Q: What does r2SCAN+rVV10 give for Co3NiSi8 [Pm-3m] (+4.5% biaxial strain in (110), no Poisson relaxation)?
A: The density of states within about 0.4 eV of the Fermi level is 0.310 states/eV per atom, the energy relative to the unstrained cell is 62.95 meV/atom and the mean in-plane stress, positive in tension is 16.07 GPa.

Q: What does r²SCAN give for AlNi [Cmmm]?
A: The density of states within about 0.4 eV of the Fermi level is 0.370 states/eV per atom and the highest zone-centre vibration of the computed cell is 407.1 cm⁻¹.